Computed values

Crystal; Case; Functional; Remark; Quadrupole coupling eQVzz/h of ⁷³Ge [MHz]; Net spin on the atom (in its Voronoi cell) [electrons]
hexagonal germanium oxide; Y-on-Ge substitution, charge +1, spin 1, about C1 symmetry, nucleus: Ge with 4 O at 1.73 to 1.78 Å, 1.78 Å from the atom with the most spin; r²SCAN on HSE06 geometries; "a lower, rearranged state exists; the ground state is unsure"; -9.13; -0.008